DFT results

formula, system, functional, remark, "piezoelectric constant d33,f of a clamped film (along its normal) [pm/V]"
wurtzite-type AlN with zinc substituted on 8.33% and titanium on 8.33% of the cation sites, "(0001) growth plane, -3% biaxial strain, one quasi-random Al₄₀Zn₄Ti₄N₄₈ simulation cell, free of domain walls", DFT (PBEsol), the same calculation in r2SCAN+rVV10 missed its lab check, 2.95